crystal  space group  system  theory  remark  out-of-plane strain ε_⊥ for the (0001) orientation [%]
PbGe4Se3Te2  #160  (0001) plane strained biaxially by +2.4%  DFT (r2SCAN)  -  -2.817
wurtzite CuCl  -  (0001) plane strained biaxially by +1%  DFT (PBE)  -  -0.993
paraelectric LiNbO3  R-3c  -1% biaxial strain in the (0001) plane  DFT (PBE)  -  0.750
Bi2FeAlO6  #146  (0001) plane strained biaxially by +2%  DFT (r2SCAN)  not the ground state  -0.873